Simulation summary

Within DFT (r2SCAN), Cs2TlSrBr5 [Ima2] is found to have a net moment of 0.00 μB per atom.
Within DFT (r2SCAN), chalcopyrite CuBSe2 [I-42d] is found to have a net moment of 0.00 μB per atom.